Calculated properties

1. Ba5CuC2O2 (C2/m): r2SCAN theoretical electronic band gap 0.00 eV
2. YAu3O6 (P2/m): r2SCAN magnetic moment per atom 0.00 μ_B/atom
3. Fe5Si3 (I4/mcm), (101) surface: r2SCAN surface energy 1.76 J/m²
4. Ta3O2 (P4/mmm): r2SCAN modulus of rigidity 123 GPa, Young's modulus 315 GPa
5. Ni2ScNbO6 (R3): r2SCAN+U largest atomic magnetic moment 1.70 Bohr magnetons, spontaneous magnetization 0.00 T, ferromagnetic stabilization energy relative to the lowest competing magnetic order -3 meV per magnetic atom
6. NbNiC (Pmma): r2SCAN (remark: the magnetic order is undecided) magnetic moment per atom 0.16 μ_B/atom
7. CdZn2TeSe2 (Cc): r2SCAN+rVV10 modulus of rigidity 22 GPa, Young's modulus 58 GPa
8. Zr4CoPd4Pb4 (P-42m), (110) surface: r2SCAN surface energy 1.39 J/m²
9. La8Fe4Ti4SiAs3N12 (P4mm), (001) surface: r2SCAN surface energy 1.30 J/m²
10. CsYSn4S10 (P-1): r2SCAN+rVV10 density 3.88 g/cc, atomization energy per atom 4.03 eV atom⁻¹
11. perovskite CaTcO3: HSE06 largest atomic magnetic moment 1.63 Bohr magnetons, spontaneous magnetization 0.00 T, ferromagnetic stabilization energy relative to the lowest competing magnetic order -198 meV per magnetic atom
12. CoSn4 (Ccce): PBEsol+DMFT at 600 K with a fixed double counting magnetic-ion PDOS normalized to the total DOS at the poorer DMFT gap edge (0 when the gap is absent or determined by a wide band) 0.00 %
13. Th2OsGa (Fm-3m): r2SCAN density 12.68 g/cc, energy relative to the most stable decomposition products 302 meV atom⁻¹, atomization energy per atom 5.91 eV atom⁻¹, density of states at the Fermi level 1.19 per eV per atom
14. YCoZn4 (P-6m2): r2SCAN volume per atom 15.9 Å³/atom
15. K3LuF6 (P2_1/c): r2SCAN0 ΔHf -3.63 eV atom⁻¹
16. TiZnSn6 (P3m1): r2SCAN volume per atom 28.9 Å³/atom